orthorhombic SnSiO4 (#65) by r2SCAN meta-GGA → θD^el 755.7 K
orthorhombic cadmium mercury sulfide CdHgS2 (#31) by DFT (PBE) → θD^el 187.2 K